Task: estimate the rev-vdW-DF2 result for a two-dimensional crystal of Pb2CdO2Cl2 in C2/m, #12 (2 layers thick).
Answer: VBM depth below vacuum 6.0 eV

Task: estimate the GGA-PBEsol result for the (010) surface of K2SrZn2S4 (potassium strontium zinc sulfide) in C2/m, #12 (d_slab = 8.0 Å).
Answer: VBM depth below vacuum 4.2 eV

Task: estimate the r²SCAN result for the (010) surface of lapieite (CuNiSbS3) (d_slab = 11.1 Å).
Answer: VBM depth below vacuum 5.3 eV

Task: estimate the HISS+SOC result for the (010) surface of BiNbO4 (bismuth niobate) in C2/c, #15 (d_slab = 11.2 Å).
Answer: VBM depth below vacuum 8.7 eV

Q: What does r²SCAN give for the (110) surface of Ba2Se3 in I41md (8.6 Å film)?
A: The VBM depth below vacuum is 4.7 eV.

Task: estimate the HSEsol+SOC result for the (010) surface of AgBi2O3F in P21/m (8.9 Å film).
Answer: VBM depth below vacuum 5.9 eV

Task: estimate the HSE12 result for the (010) surface of CsCNSe in Pnma, #62 (d_slab = 15.9 Å).
Answer: VBM depth below vacuum 5.9 eV

Task: estimate the GGA-PBEsol result for the (110) surface of Rb2LiAlH6 (rubidium lithium aluminum hydride) in Fm-3m, #225 (d_slab = 8.4 Å).
Answer: VBM depth below vacuum 4.3 eV

Q: What does r2SCAN+D4 give for the (100) surface of ordered Ga0.5Al0.5P in C2/m, #12 (d_slab = 19.3 Å)?
A: The VBM depth below vacuum is 4.9 eV.

Task: estimate the HISS result for a two-dimensional crystal of Pt3NiO8 (platinum nickel oxide) in R-3m, #166 (1-layer-thick film).
Answer: VBM depth below vacuum 9.4 eV

Task: estimate the HLE17 result for a (100)-oriented film of Rb2PBr5 (approximately 12 Å thick, indexed in the ordered unit cell, with I on the outermost Br sites).
Answer: VBM depth below vacuum 7.1 eV

Q: What does rev-vdW-DF2 give for a (11-20)-oriented film of SrAlSiH (ca. 8 Å thick, outermost hydrogen exchanged for bromine)?
A: The VBM depth below vacuum is 4.6 eV.

Q: What does MVS give for the (010) surface of Ag3BrI2 in Imm2, #44 (d_slab = 6.7 Å)?
A: The VBM depth below vacuum is 6.3 eV.

Q: What does HSE give for the (010) surface of Cu2SiTe3 in Fdd2, #43 (d_slab = 12.5 Å)?
A: The VBM depth below vacuum is 5.5 eV.

Task: estimate the GGA-PBEsol result for the (010) surface of KSnH (potassium tin hydride) in P21/m, #11 (d_slab = 9.2 Å).
Answer: VBM depth below vacuum 3.1 eV

Q: What does r²SCAN give for the (100) surface of RaI4 (radium iodide) in P-1, #2 (d_slab = 17.4 Å)?
A: The VBM depth below vacuum is 5.9 eV.

Task: estimate the LDA result for the (010) surface of Ag2MnCr2S6 (silver manganese chromium sulfide) in C2/m, #12 (d_slab = 10.2 Å).
Answer: VBM depth below vacuum 5.1 eV

Task: estimate the MS0 result for a (001)-oriented film of TlCO2H (ca. 9 Å thick, outermost oxygen exchanged for sulfur).
Answer: VBM depth below vacuum 6.1 eV

Q: What does BEEF-vdW give for the (110) surface of ordered AlP0.5Sb0.5 in I-42d, #122 (d_slab = 8.2 Å)?
A: The VBM depth below vacuum is 5.5 eV.

Q: What does GGA-PBEsol give for the (010) surface of Fr2Zn2Te3 (francium zinc telluride) in C2/m, #12 (d_slab = 8.9 Å) (remark: doubtful: the cells may differ in a second way, such as a distortion that only some of them made, so their differences needn't come from the stated change)?
A: The VBM depth below vacuum is 4.4 eV.

Q: What does LDA give for the (110) surface of chalcopyrite silver gallium sulfide (d_slab = 12.0 Å)?
A: The VBM depth below vacuum is 6.2 eV.

Q: What does HSE give for the (010) surface of Cs2In2As2O in C2/m, #12 (d_slab = 4.3 Å)?
A: The VBM depth below vacuum is 2.9 eV.

Q: What does r2SCAN+rVV10+SOC give for the (111) surface of cubic cesium hafnium bromide (d_slab = 6.2 Å)?
A: The VBM depth below vacuum is 6.5 eV.

Q: What does TM give for a sheet of MnPtSe4 in C2/m (1 layer) (remark: not the ground state)?
A: The VBM depth below vacuum is 5.4 eV.